Relaxed structures from a DFT study of these cases:
- an O vacancy with added H and F near the interface of amorphous Al2O3 on amorphous InGaZnO4
- an O vacancy near the interface of amorphous Al2O3 on amorphous InGaZnO4

They can include metastable forms and reference structures, such as a clean host or a free molecule. Learned potentials proposed many of the starting structures, and made any amorphous part.

A periodic cell (Al52FGa20HIn20O157Zn20, charge +2), relaxed in r2SCAN:
271
Lattice="11 0 0 0 11 0 0 0 25.6374" pbc="T T T"
Ga 8.241 3.708 0.35
O 7.52 9.45 0.326
O 0.218 9.888 0.256
O 5.488 7.099 0.383
In 2.489 3.913 0.539
Zn 6.921 0.25 0.739
Zn 3.522 0.521 0.699
Ga 5.617 5.276 1.065
O 8.848 5.322 1.073
In 9.382 9.068 1.108
O 5.894 3.25 1.199
In 10.86 6.102 1.171
In 3.456 7.461 1.164
O 1.301 7.697 1.165
O 3.77 5.335 1.374
O 9.068 2.643 1.634
O 3.3 9.792 1.616
O 3.079 2.186 1.666
Zn 10.967 2.858 1.686
O 0.385 0.936 1.756
Zn 1.423 9.661 1.854
O 0.873 4.474 2.194
O 5.782 0.3 2.381
O 8.751 10.608 2.472
Ga 5.763 2.13 2.597
O 9.619 7.503 2.557
O 6.339 5.623 2.819
Zn 8.384 5.807 2.955
Ga 10.329 0.29 3.107
O 4.281 7.693 3.099
Ga 2.825 2.028 3.467
Zn 8.84 2.878 3.537
O 0.364 9.717 3.509
In 4.232 9.885 3.511
O 1.067 6.72 3.747
O 7.132 2.114 3.84
O 4.57 2.71 3.908
Zn 4.957 4.723 3.955
Ga 1.317 4.878 3.994
Ga 10.727 7.959 3.985
O 2.882 0.372 4.199
O 9.338 4.577 4.234
In 7.339 10.936 4.153
O 1.58 3.011 4.335
In 6.014 7.346 4.316
Zn 2.884 7.116 4.354
O 10.079 1.472 4.488
O 5.988 9.406 4.483
O 3.186 5.181 4.6
O 7.906 6.91 5.007
O 2.95 8.855 5.149
Zn 1.567 10.187 5.051
Ga 5.73 2.467 5.504
O 6.165 4.286 5.503
O 8.748 10.063 5.461
Zn 0.152 2.933 5.681
O 10.642 8.136 5.784
O 0.846 4.911 5.938
O 6.584 0.928 5.962
In 8.299 5.01 5.956
O 5.005 6.85 6.118
In 2.799 4.103 6.447
In 9.75 0.544 6.467
O 4.166 2.394 6.616
In 8.649 8.253 6.586
Zn 0.278 6.551 6.749
O 0.796 10.766 6.74
O 9.759 2.619 7.037
In 3.881 8.342 6.963
Zn 2.765 0.955 7.102
O 1.529 2.527 7.177
Zn 5.674 5.407 7.307
O 4.134 10.44 7.341
O 9.386 6.325 7.388
O 1.739 7.71 7.61
In 6.34 10.862 7.693
O 7.438 4.408 7.759
O 7.027 8.853 7.789
Ga 0.801 9.316 7.901
O 8.439 0.42 8.137
O 4.038 4.558 8.098
In 8.108 2.553 8.5
Ga 4.433 2.716 8.562
O 6.099 1.893 8.657
O 10.113 9.063 8.652
In 0.262 3.05 8.789
Zn 8.505 5.524 9.004
O 4.205 8.363 9.077
O 3.318 1.204 9.157
O 5.985 6.146 9.181
Ga 3.869 10.26 9.26
O 1.942 9.789 9.354
O 9.445 3.824 9.62
Zn 2.24 7.633 9.56
In 6.337 8.169 9.637
O 10.913 1.179 9.663
O 5.686 10.445 9.853
O 1.744 3.889 9.963
In 9.354 10.891 9.964
Ga 4.685 5.281 10.147
Zn 1.616 0.522 10.152
O 8.336 7.066 10.225
Ga 10.002 7.898 10.155
O 4.588 3.414 10.376
O 0.514 6.939 10.392
Zn 6.128 1.339 10.581
O 8.089 1.484 10.604
O 3.223 6.395 10.672
Ga 2.914 2.964 11.141
O 9.784 9.369 11.325
In 9.289 2.822 11.634
In 1.306 5.347 11.556
O 2.207 1.383 11.733
Ga 4.266 7.527 11.831
O 3.44 9.394 11.795
O 5.476 5.929 11.885
Zn 7.549 6.21 11.906
O 5.935 8.498 11.874
O 0.021 3.713 12.165
O 5.265 1.311 12.284
Zn 5.061 10.39 12.326
O 8.189 4.482 12.374
O 2.865 4.188 12.492
O 10.192 1.146 12.87
Ga 1.03 1.283 13.132
Ga 9.842 8.891 13.11
Zn 4.397 4.91 13.241
O 8.351 7.688 13.198
O 3.27 7.283 13.34
Ga 2.328 9.152 13.268
O 0.619 8.269 13.406
Ga 6.736 8.441 13.637
Ga 5.959 2.115 13.747
O 0.75 5.579 13.678
O 7.804 2.217 13.898
Al 0.127 3.98 13.904
Al 7.926 4.039 14.044
O 6.326 10.196 13.984
O 1.629 10.757 13.963
O 5.918 3.972 14.091
O 1.103 2.608 14.384
Al 0.797 6.981 14.643
O 9.528 9.874 14.617
In 9.34 1.011 14.822
O 9.606 3.884 14.846
Al 3.756 7.426 15.049
O 3.215 9.153 15.04
O 7.587 5.499 15.064
O 5.766 7.595 15.066
O 4.173 5.66 15.294
O 5.307 1.404 15.36
Al 5.859 5.31 15.586
O 10.344 7.197 15.599
Al 6.203 10.889 15.604
Al 2.085 10.379 15.697
O 2.13 6.805 15.761
O 3.12 3.401 15.94
Al 8.811 6.414 15.983
Al 1.473 2.511 16.149
Al 9.923 8.919 16.072
O 7.83 0.254 16.214
Al 2.562 5.073 16.186
O 2.314 0.971 16.35
O 0.778 4.269 16.446
O 8.281 8.114 16.358
O 0.556 9.61 16.359
O 10.606 1.852 16.464
Al 4.574 2.615 16.481
Al 9.927 3.556 16.678
Al 6.578 8.155 16.707
O 5.54 9.663 16.686
O 5.785 3.902 16.769
O 8.159 2.775 17.169
O 8.981 5.141 17.223
O 6.477 6.191 17.232
Al 7.346 4.3 17.487
O 2.787 10.046 17.622
Al 7.906 1.123 17.756
O 4.235 7.5 17.818
Al 4.298 9.296 17.9
O 4.3 1.815 17.997
O 2.663 5.226 17.978
O 1.577 2.51 18.145
Al 1.04 9.544 18.072
Al 2.64 0.99 18.221
O 10.325 3.473 18.532
Al 1.165 4.283 18.52
O 10.225 9.052 18.52
O 6.506 0.48 18.643
Al 2.765 6.839 18.607
O 1.438 7.934 18.624
O 6.63 8.365 18.584
O 9.336 0.76 18.734
Al 10.902 1.751 18.664
Al 5.731 6.846 18.686
O 0.919 0.154 18.829
O 0.158 5.742 18.873
H 8.265 7.379 19.143
F 7.617 4.467 19.227
Al 9.519 5.033 19.174
O 9.031 6.823 19.331
Al 10.777 7.429 19.282
Al 5.117 1.402 19.532
O 4.576 9.467 19.63
Al 9.473 10.244 19.628
Al 6.347 9.878 19.786
O 3.33 0.81 19.982
O 5.806 6.111 20.255
O 3.42 6.703 20.259
O 1.778 4.215 20.377
O 7.983 9.97 20.441
O 0.38 1.837 20.471
O 5.954 2.786 20.473
Al 0.94 0.137 20.734
O 1.984 9.677 20.836
O 5.676 0.321 20.927
O 9.69 4.73 20.926
Al 5.916 4.485 21.008
O 0.114 7.43 21.019
Al 3.69 10.308 21.002
O 10.39 10.326 21.085
Al 2.803 5.37 21.216
Al 4.919 7.41 21.36
Al 1.186 2.956 21.486
O 6.216 8.634 21.479
Al 6.607 1.617 21.841
O 4.248 4.469 21.788
Al 10.982 5.765 21.847
Al 1.621 8.144 21.835
O 3.561 8.416 22.113
Al 7.578 9.564 22.125
O 8.232 2.349 22.27
O 7.104 4.838 22.319
O 1.747 6.246 22.306
Al 8.83 4.202 22.406
O 0.956 0.381 22.547
O 2.552 2.411 22.561
O 0.307 3.94 22.641
O 3.855 10.956 22.777
Al 10.557 10.203 22.887
O 7.023 0.068 23.033
Al 4.031 3.212 23.006
O 9.027 9.047 23.013
O 5.55 2.307 23.146
O 9.678 5.923 23.091
O 5.069 6.661 23.086
Al 2.405 0.783 23.331
O 0.712 8.818 23.314
Al 6.507 5.803 23.697
Al 4.089 8.044 23.743
Al 9.216 7.443 23.797
Al 5.35 10.912 23.753
Al 8.674 1.71 23.89
O 9.964 0.519 24.201
O 9.256 3.532 24.242
O 7.503 7.181 24.215
O 5.338 9.195 24.292
Al 0.043 3.897 24.358
O 4.005 3.436 24.74
O 2.768 7.988 24.827
O 2.106 0.483 24.996
O 6.53 4.61 25.028
Al 5.69 2.66 25.057
Al 0.971 8.359 25.052
O 7.47 1.96 25.199
O 0.929 5.128 25.222
Al 6.515 8.259 25.234
O 5.183 0.828 25.28
O 10.197 7.633 25.259
O 0.561 2.551 25.368
Al 0.399 0.718 25.525

A periodic cell (Al52FGa20HIn20O157Zn20, charge +2), relaxed in r2SCAN:
271
Lattice="11 0 0 0 11 0 0 0 25.6374" pbc="T T T"
O 7.599 9.497 0.207
O 0.278 9.907 0.214
Ga 8.297 3.748 0.342
In 2.55 3.948 0.552
Zn 6.997 0.267 0.74
Zn 3.563 0.538 0.711
O 5.683 7.174 0.658
Ga 5.674 5.287 1.123
O 8.972 5.328 1.094
In 3.559 7.511 1.107
O 1.382 7.719 1.132
In 9.421 9.086 1.077
O 5.829 3.216 1.195
In 10.954 6.131 1.197
O 3.822 5.388 1.336
O 9.082 2.65 1.612
O 3.341 9.792 1.589
O 0.396 0.946 1.735
O 3.063 2.189 1.662
Zn 10.985 2.871 1.653
Zn 1.462 9.655 1.847
O 0.936 4.452 2.175
O 5.804 0.28 2.345
O 8.768 10.618 2.436
O 9.639 7.535 2.535
Ga 5.78 2.108 2.598
O 6.387 5.548 2.881
Zn 8.438 5.815 2.967
Ga 10.348 0.294 3.092
O 4.287 7.686 3.105
Ga 2.829 2.018 3.464
Zn 8.849 2.874 3.525
O 0.379 9.719 3.486
In 4.254 9.865 3.503
O 1.041 6.698 3.686
O 7.159 2.079 3.82
O 4.58 2.675 3.91
Zn 4.975 4.692 4.003
Ga 1.326 4.86 3.988
Ga 10.73 7.967 3.979
In 7.36 10.919 4.14
O 2.882 0.342 4.152
O 9.36 4.555 4.25
Zn 2.861 7.105 4.292
In 6.025 7.32 4.308
O 1.595 2.997 4.356
O 10.092 1.464 4.478
O 6.014 9.384 4.466
O 3.19 5.177 4.584
O 7.928 6.891 4.992
Zn 1.577 10.18 5.044
O 2.937 8.826 5.132
Ga 5.7 2.426 5.523
O 6.171 4.229 5.533
O 8.767 10.055 5.455
Zn 0.125 2.949 5.678
O 10.654 8.125 5.776
O 6.568 0.89 5.94
O 0.843 4.914 5.915
In 8.286 4.986 5.962
O 5.04 6.825 6.128
In 2.781 4.077 6.43
In 9.756 0.544 6.471
O 4.128 2.352 6.605
In 8.657 8.239 6.583
O 0.81 10.756 6.733
Zn 0.279 6.54 6.756
In 3.865 8.301 6.941
O 9.714 2.628 7.018
Zn 2.727 0.94 7.113
O 1.489 2.53 7.187
O 4.125 10.407 7.317
Zn 5.655 5.397 7.36
O 9.39 6.311 7.39
O 1.732 7.692 7.616
In 6.335 10.822 7.668
O 7.42 4.429 7.784
O 7.028 8.818 7.787
Ga 0.802 9.303 7.899
O 8.423 0.411 8.126
O 4.01 4.531 8.067
In 8.076 2.549 8.489
O 6.07 1.87 8.633
Ga 4.41 2.715 8.556
O 10.105 9.057 8.632
In 0.239 3.052 8.807
Zn 8.51 5.522 9.017
O 3.319 1.18 9.137
O 4.186 8.331 9.051
Ga 3.861 10.229 9.228
O 5.947 6.12 9.256
O 1.939 9.776 9.352
O 10.923 1.139 9.589
O 9.417 3.811 9.623
Zn 2.252 7.628 9.579
In 6.302 8.153 9.641
O 5.684 10.389 9.828
O 1.731 3.897 9.968
In 9.343 10.905 9.963
Zn 1.627 0.525 10.126
Ga 9.983 7.897 10.132
O 8.315 7.067 10.229
Ga 4.686 5.282 10.282
O 4.573 3.412 10.38
O 0.497 6.94 10.379
Zn 6.103 1.282 10.543
O 8.056 1.488 10.578
O 3.206 6.412 10.749
Ga 2.904 2.991 11.156
O 9.735 9.361 11.306
In 1.276 5.349 11.548
O 2.196 1.401 11.708
In 9.189 2.85 11.657
O 3.413 9.363 11.803
Zn 7.515 6.25 11.925
O 5.44 5.922 11.987
Ga 4.238 7.503 11.959
O 5.92 8.472 11.958
O 10.965 3.718 12.125
O 5.243 1.221 12.24
Zn 5.051 10.323 12.334
O 8.151 4.532 12.408
O 2.857 4.219 12.502
O 10.145 1.146 12.787
Ga 0.97 1.313 13.053
Ga 9.81 8.901 13.088
O 8.331 7.682 13.254
Ga 2.309 9.145 13.286
Zn 4.372 4.875 13.381
O 0.579 8.274 13.388
O 3.269 7.373 13.5
Ga 5.948 2.05 13.676
O 0.693 5.579 13.664
Ga 6.723 8.427 13.736
O 7.803 2.196 13.816
Al 0.034 3.992 13.861
O 1.522 10.769 13.892
O 5.89 3.856 14.014
Al 7.785 4.044 14.056
O 6.286 10.172 14.053
O 1.022 2.619 14.334
Al 0.72 6.988 14.616
O 9.501 9.916 14.573
In 9.329 1.046 14.768
O 9.526 3.897 14.818
O 7.49 5.497 15.145
O 3.122 9.252 15.099
O 5.785 7.58 15.229
O 4.124 5.711 15.322
Al 3.65 7.526 15.307
O 5.342 1.451 15.365
O 10.279 7.253 15.584
Al 1.944 10.455 15.611
Al 6.216 10.934 15.639
O 3.085 3.409 15.841
Al 5.807 5.692 15.81
O 1.997 6.795 15.781
Al 8.744 6.477 15.981
Al 9.854 8.981 16.04
Al 1.429 2.525 16.086
Al 2.501 5.065 16.101
O 7.857 0.292 16.217
O 2.276 0.996 16.296
O 10.57 1.871 16.419
Al 4.615 2.759 16.389
O 0.737 4.269 16.41
O 8.229 8.194 16.358
O 0.487 9.678 16.375
Al 9.909 3.583 16.631
O 5.743 4.106 16.766
O 5.562 9.764 16.776
Al 6.536 8.217 16.879
O 8.125 2.843 17.118
O 9.033 5.179 17.194
O 3.997 7.698 17.285
Al 7.355 4.389 17.404
O 6.669 6.342 17.433
Al 7.927 1.202 17.726
O 2.746 10.177 17.748
Al 4.225 9.343 17.836
O 4.315 1.944 17.913
O 2.62 5.238 17.879
Al 2.679 1.057 18.133
O 1.56 2.514 18.102
Al 1.007 9.589 18.076
Al 2.773 6.909 18.314
O 10.332 3.488 18.509
Al 1.181 4.297 18.48
O 10.15 9.079 18.526
O 6.517 0.609 18.638
O 1.368 7.945 18.595
O 9.325 0.852 18.746
Al 10.915 1.784 18.688
O 6.764 8.56 18.67
O 0.824 0.159 18.881
O 0.17 5.748 18.987
Al 7.198 6.913 19.12
F 7.631 4.493 19.182
Al 9.543 4.994 19.185
Al 10.656 7.432 19.152
O 8.913 6.746 19.321
Al 5.133 1.576 19.457
O 4.591 9.371 19.637
Al 9.498 10.339 19.629
Al 6.404 10.037 19.745
O 3.352 0.923 19.888
O 3.524 6.753 19.924
O 1.88 4.206 20.276
O 6.015 6.284 20.29
O 0.426 1.887 20.495
O 5.952 2.891 20.478
O 8.008 10.171 20.495
Al 0.974 0.176 20.742
Al 4.873 7.748 20.743
O 5.59 0.395 20.858
O 9.695 4.659 20.944
O 2.113 9.757 20.865
Al 3.796 10.525 20.93
Al 5.924 4.631 21.015
Al 2.876 5.486 20.961
O 10.879 7.59 20.983
O 10.449 10.313 21.091
Al 1.321 3.001 21.447
H 10.18 8.149 21.36
O 6.24 8.716 21.434
O 4.243 4.609 21.714
Al 6.562 1.67 21.849
Al 10.989 5.686 21.813
Al 1.772 8.242 21.837
O 1.69 6.376 21.928
O 3.644 8.185 22.037
Al 7.582 9.61 22.125
O 8.224 2.331 22.256
Al 8.788 4.155 22.398
O 7.125 4.853 22.352
O 2.67 2.43 22.512
O 1.011 0.422 22.552
O 0.5 4.032 22.619
O 3.891 10.923 22.752
O 9.072 9.014 22.93
Al 10.61 10.255 22.903
O 6.958 0.082 22.999
Al 4.07 3.371 22.994
O 5.579 2.446 23.134
O 9.741 5.963 23.053
Al 2.478 0.827 23.324
O 0.761 8.831 23.26
O 5.02 6.39 23.598
Al 4.17 7.871 23.675
Al 6.577 5.756 23.797
Al 9.25 7.441 23.82
Al 5.347 10.804 23.784
Al 8.702 1.727 23.884
O 9.979 0.515 24.169
O 9.319 3.543 24.162
O 7.566 7.164 24.248
Al 0.11 3.924 24.323
O 5.365 9.098 24.267
O 4.028 3.466 24.74
O 2.815 8.009 24.75
O 2.162 0.521 24.982
Al 1.04 8.376 25.027
Al 5.7 2.641 25.055
O 6.696 4.59 25.139
O 5.198 0.812 25.237
O 7.503 1.958 25.184
O 0.983 5.148 25.209
O 10.268 7.657 25.238
O 0.564 2.558 25.327
Al 6.561 8.236 25.259
Al 0.454 0.736 25.517

A periodic cell (Al52FGa20HIn20O157Zn20, charge +2), relaxed in r2SCAN:
271
Lattice="11 0 0 0 11 0 0 0 25.6374" pbc="T T T"
O 7.572 9.504 0.247
O 0.279 9.926 0.213
Ga 8.288 3.764 0.353
In 2.536 3.956 0.539
O 5.645 7.148 0.561
Zn 6.998 0.291 0.743
Zn 3.563 0.557 0.71
Ga 5.658 5.292 1.128
O 8.943 5.346 1.103
In 3.553 7.522 1.085
O 1.391 7.736 1.121
In 9.42 9.102 1.067
O 5.857 3.249 1.202
In 10.941 6.152 1.202
O 3.807 5.396 1.336
O 9.082 2.662 1.618
O 3.345 9.807 1.577
O 0.407 0.97 1.737
O 3.087 2.214 1.659
Zn 10.981 2.892 1.663
Zn 1.465 9.669 1.838
O 0.924 4.474 2.182
O 5.807 0.303 2.35
O 8.777 10.635 2.437
O 9.646 7.553 2.535
Ga 5.78 2.13 2.599
O 6.377 5.581 2.877
Zn 8.434 5.834 2.979
Ga 10.357 0.309 3.089
O 4.303 7.704 3.08
Ga 2.836 2.035 3.458
Zn 8.851 2.886 3.53
O 0.39 9.735 3.485
In 4.264 9.881 3.488
O 1.047 6.718 3.685
O 7.159 2.097 3.826
O 4.584 2.696 3.912
Zn 4.979 4.712 4.011
Ga 1.328 4.878 3.989
Ga 10.736 7.987 3.979
O 2.892 0.358 4.14
In 7.369 10.934 4.141
O 9.359 4.567 4.253
Zn 2.872 7.123 4.268
In 6.029 7.34 4.312
O 1.603 3.012 4.352
O 10.096 1.474 4.48
O 6.019 9.402 4.461
O 3.192 5.196 4.585
O 7.933 6.901 4.989
Zn 1.594 10.194 5.037
O 2.953 8.838 5.12
Ga 5.711 2.436 5.521
O 6.176 4.243 5.533
O 8.773 10.06 5.454
Zn 0.129 2.954 5.672
O 10.659 8.133 5.777
O 6.581 0.902 5.945
O 0.845 4.919 5.912
In 8.288 4.996 5.965
O 5.048 6.833 6.127
In 2.785 4.082 6.426
In 9.765 0.546 6.472
O 4.137 2.357 6.603
In 8.664 8.248 6.588
O 0.82 10.758 6.727
Zn 0.281 6.544 6.751
In 3.865 8.304 6.936
O 9.723 2.628 7.02
Zn 2.734 0.944 7.11
O 1.496 2.532 7.177
O 4.13 10.41 7.314
Zn 5.658 5.4 7.361
O 9.393 6.314 7.39
O 1.741 7.691 7.608
In 6.338 10.826 7.67
O 7.424 4.425 7.785
O 7.031 8.821 7.789
Ga 0.807 9.301 7.888
O 8.43 0.408 8.125
O 4.012 4.532 8.067
In 8.081 2.545 8.489
O 6.074 1.868 8.639
Ga 4.415 2.715 8.553
O 10.109 9.049 8.617
In 0.244 3.045 8.799
Zn 8.517 5.515 9.016
O 4.188 8.33 9.047
O 3.319 1.18 9.135
Ga 3.863 10.229 9.224
O 5.947 6.118 9.254
O 1.942 9.771 9.346
O 10.926 1.131 9.579
O 9.425 3.805 9.622
Zn 2.256 7.623 9.575
In 6.302 8.152 9.642
O 5.681 10.391 9.832
O 1.738 3.88 9.964
In 9.346 10.899 9.963
Zn 1.626 0.516 10.123
Ga 9.989 7.884 10.115
O 8.319 7.059 10.224
Ga 4.686 5.275 10.278
O 4.578 3.404 10.378
O 0.5 6.923 10.365
Zn 6.104 1.285 10.554
O 8.059 1.482 10.577
O 3.207 6.405 10.748
Ga 2.909 2.97 11.152
O 9.749 9.347 11.292
In 1.281 5.332 11.542
O 2.205 1.378 11.709
In 9.202 2.839 11.652
O 3.41 9.352 11.813
Zn 7.519 6.234 11.919
O 5.443 5.913 11.984
Ga 4.239 7.494 11.959
O 5.917 8.468 11.953
O 10.981 3.692 12.128
O 5.249 1.217 12.258
Zn 5.045 10.32 12.335
O 8.155 4.514 12.4
O 2.862 4.199 12.497
O 10.153 1.124 12.772
Ga 0.977 1.286 13.052
Ga 9.817 8.873 13.069
O 8.326 7.672 13.235
Ga 2.312 9.125 13.299
Zn 4.38 4.854 13.371
O 0.586 8.248 13.383
O 3.274 7.36 13.504
Ga 5.946 2.039 13.705
O 0.712 5.551 13.656
Ga 6.72 8.414 13.728
O 7.804 2.178 13.822
Al 0.054 3.965 13.866
O 1.523 10.744 13.907
O 5.901 3.851 14.021
Al 7.799 4.028 14.052
O 6.271 10.152 14.066
O 1.026 2.579 14.342
O 9.511 9.897 14.547
Al 0.728 6.958 14.61
In 9.339 1.025 14.753
O 9.537 3.879 14.808
O 7.497 5.484 15.132
O 3.107 9.218 15.13
O 5.781 7.558 15.222
O 4.125 5.678 15.313
Al 3.648 7.491 15.31
O 5.348 1.436 15.399
O 10.273 7.228 15.55
Al 1.923 10.423 15.63
Al 6.218 10.914 15.652
O 3.088 3.366 15.846
Al 5.811 5.648 15.789
O 1.999 6.756 15.782
Al 8.748 6.455 15.983
Al 9.858 8.952 16.004
Al 1.43 2.486 16.102
Al 2.504 5.024 16.097
O 7.872 0.258 16.206
O 2.261 0.951 16.336
O 8.236 8.18 16.349
O 10.557 1.841 16.421
Al 4.602 2.725 16.439
O 0.74 4.231 16.395
O 0.467 9.657 16.403
Al 9.913 3.566 16.625
O 5.74 4.08 16.779
O 5.561 9.742 16.796
Al 6.537 8.183 16.859
O 8.132 2.833 17.087
O 9.024 5.156 17.187
O 4.005 7.646 17.3
Al 7.355 4.368 17.409
O 6.677 6.327 17.419
Al 7.966 1.202 17.688
Al 4.212 9.291 17.832
O 2.746 10.136 17.8
O 2.64 5.188 17.873
O 4.266 1.933 17.97
O 1.55 2.498 18.123
Al 0.987 9.56 18.117
Al 2.642 1.007 18.187
Al 2.751 6.86 18.309
O 10.307 3.459 18.504
Al 1.18 4.282 18.479
O 6.509 0.666 18.559
O 1.385 7.917 18.578
O 6.789 8.556 18.65
O 10.185 9.055 18.611
Al 10.897 1.768 18.705
O 9.303 0.804 18.771
O 0.835 0.168 18.885
O 0.165 5.73 18.876
Al 7.226 6.905 19.094
F 7.611 4.473 19.185
Al 9.56 4.992 19.172
O 8.921 6.725 19.323
Al 10.692 7.406 19.259
Al 5.084 1.555 19.508
Al 6.424 10.154 19.548
O 4.682 9.312 19.659
Al 9.465 10.28 19.666
O 3.372 0.807 19.942
O 3.482 6.724 19.948
O 6.003 6.287 20.244
O 1.849 4.241 20.304
O 0.414 1.898 20.505
O 5.936 2.878 20.489
O 7.928 10.031 20.465
Al 4.839 7.695 20.672
Al 0.926 0.182 20.759
O 5.682 0.356 20.828
O 1.99 9.704 20.832
O 9.727 4.686 20.931
Al 5.941 4.628 21
Al 2.868 5.477 21.031
O 0.011 7.465 21
Al 3.708 10.335 20.996
O 10.358 10.408 21.141
Al 1.276 3.03 21.463
O 4.269 4.602 21.725
O 6.396 8.424 21.727
Al 6.589 1.677 21.842
Al 0.008 5.781 21.811
Al 1.535 8.182 21.759
O 3.733 8.409 21.936
O 1.809 6.359 22.12
Al 7.653 9.662 22.158
O 8.239 2.363 22.268
O 7.139 4.873 22.336
Al 8.836 4.218 22.4
O 2.643 2.454 22.512
H 6.245 7.778 22.45
O 1.016 0.407 22.56
O 0.461 4.05 22.634
O 3.894 10.964 22.753
Al 10.592 10.262 22.931
O 6.964 0.1 22.993
Al 4.072 3.348 22.98
O 9.064 9.104 23.049
O 5.574 2.414 23.131
O 9.726 5.955 23.069
Al 2.472 0.849 23.319
O 0.726 8.837 23.278
O 5.143 6.6 23.352
Al 4.134 7.991 23.606
Al 6.588 5.778 23.782
Al 9.278 7.473 23.796
Al 5.349 10.878 23.789
Al 8.729 1.783 23.898
O 10 0.572 24.197
O 9.318 3.575 24.197
O 7.579 7.191 24.237
Al 0.106 3.966 24.338
O 5.356 9.165 24.273
O 4.043 3.511 24.722
O 2.818 8.024 24.723
O 2.165 0.554 24.982
Al 1.036 8.385 25.02
Al 5.711 2.68 25.053
O 6.655 4.604 25.106
O 7.505 1.986 25.186
O 0.981 5.187 25.222
O 10.265 7.661 25.249
Al 6.552 8.262 25.241
O 5.203 0.857 25.257
O 0.591 2.602 25.343
Al 0.457 0.766 25.518
